Computed values

Q: What does HSE give for Cs$_{3}$SO$_{4}$Br [P$\bar{4}$3m]?
A: The computed band gap is 4.92 eV.

Task: estimate the GGA-PBEsol result for Co$_{3}$RuWTi [R3m].
Answer: computed band gap 0.00 eV

Q: What does HSEsol give for CrZr$_{5}$N$_{6}$ [C2/m] (remark: not the ground state)?
A: The computed band gap is 0.00 eV.

Task: estimate the HSE result for SnBa$_{5}$S$_{6}$ [C2/m] (-1.5% biaxial strain in the (100) plane).
Answer: computed band gap 2.53 eV